Formula	Symmetry	Theory	Remark	Mixing enthalpy with respect to P4mm Nb₃MoCo₂Cu₂ and P4mm Nb₃MoNi₂Cu₂ [meV per atom]
orthorhombic Nb₆Mo₂CoNi₃Cu₄	Fmm2	PBEsol	doubtful: the cell and its end members may not have kept one structure	1.270